DFT results

α-cristobalite SiO2(101) with 4.9 F per nm², then modified (O replaced by 2 F: 3.7 per nm²), recoil ejection of SiF3 from the surface, kick along the outward normal to the group SiF3 as a whole, which has 1 Si-O bond to the surface and whose Si lies 1.02 Å below the highest atom, 1.63 nm² cell at 0 K, one trajectory after a recoil of 10.96 eV, the departing fragment being the kicked atoms with any ligands that hung on them, less any that have broken away by r²SCAN molecular dynamics => sum of the atomic-sphere magnetic moments of the departing fragment at 12.14 fs 0.00 Bohr magnetons, sum of the atomic-sphere magnetic moments of the departing fragment at 23.99 fs 0.00 Bohr magnetons, sum of the atomic-sphere magnetic moments of the departing fragment at 40.5 fs 0.00 Bohr magnetons, sum of the atomic-sphere magnetic moments of the departing fragment at 67.09 fs 0.00 Bohr magnetons, sum of the atomic-sphere magnetic moments of the departing fragment at 105.9 fs 0.02 Bohr magnetons, sum of the atomic-sphere magnetic moments of the departing fragment at 144.9 fs 0.01 Bohr magnetons
rearranged form of bare monoclinic ZrO2(001), recoil ejection of Zr from the surface, kick along the outward normal to the Zr atom, which has 5 Zr-O bonds to the surface and lies 0.92 Å below the highest atom, 1.07 nm² cell at 0 K, one trajectory after a recoil of 12.57 eV, the departing fragment being the kicked atoms with any ligands that hung on them, less any that have broken away by r²SCAN molecular dynamics (remark: may be off, as the trajectory didn't conserve energy well) => sum of the atomic-sphere magnetic moments of the departing fragment at 110.25 fs 0.00 Bohr magnetons, sum of the atomic-sphere magnetic moments of the departing fragment at 140.15 fs 0.00 Bohr magnetons, sum of the atomic-sphere magnetic moments of the departing fragment at 174.64 fs 0.00 Bohr magnetons, sum of the atomic-sphere magnetic moments of the departing fragment at 220.82 fs 0.00 Bohr magnetons